DFT results

At the r²SCAN level, TiCo5Al4 (space group P4/mmm) (remark: doubtful) shows a bulk modulus of 177 GPa.

At the HSE06 level, Ba3InSb2O9 (space group P-3m1, trigonal) shows a bulk modulus of 144 GPa.

According to MACE-MPA-0 (machine-learned potential), Ir2In3 (space group P-3m1) has a bulk modulus of 119 GPa.

According to PET-OMAD-S (machine-learned potential), Au4Ag2Cd3 (space group C2/m, monoclinic) has a bulk modulus of 112 GPa.

According to PBEsol, WMoC (space group P-3m1, trigonal) has a bulk modulus of 309 GPa.

According to SevenNet-0 (machine-learned potential), Rh3Ru5 (space group P2/m, monoclinic) has a bulk modulus of 274 GPa.

According to PBEsol, Fe2Co3Pt2 (space group C2/m, monoclinic) has a bulk modulus of 227 GPa.

At the r²SCAN level, W2Ru2Cu3Ni (space group Fmmm, orthorhombic) shows a bulk modulus of 252 GPa.

According to PBEsol, PdCo2NiGe2 (space group P3m1, trigonal) has a bulk modulus of 204 GPa.

At the MACE-MPA-0 (machine-learned potential) level, Ca4AuZn (space group P4/mmm, tetragonal) shows a bulk modulus of 26 GPa.

At the HSE06 level, Ba2ZrTaO6 (space group Fm-3m) shows a bulk modulus of 179 GPa.

According to MACE-MPA-0 (machine-learned potential), AgInSe2O8 (space group C2/m, monoclinic) has a bulk modulus of 36 GPa.

According to MACE-MPA-0 (machine-learned potential), Ti2NbVPt12 (space group I4/mmm, tetragonal) has a bulk modulus of 250 GPa.

At the PET-OMat-S (machine-learned potential) level, Ba2IrZn6 (space group P-3m1, trigonal) (remark: doubtful: it relaxed to a cell whose proportions differ from the given one's by over 8%) shows a bulk modulus of 32 GPa.

At the r²SCAN level, Y2Fe2CSi2 (space group C2/m, monoclinic) shows a bulk modulus of 132 GPa.

At the SevenNet-l3i5 (machine-learned potential) level, Ba2MgSeO6 (space group Fm-3m, cubic) shows a bulk modulus of 119 GPa.